Simulation summary

Formula & Space group & Functional & Calculated minimum direct band gap [eV] & measured \\
\hline
Hf1 S4 Zr1 & P3m1, trigonal & HSE & 2.470 & - \\
baddeleyite-type titanium dioxide & - & HSEsol & 3.719 & TiO2 (anatase, I41/amd): smallest direct gap 3.5 eV \\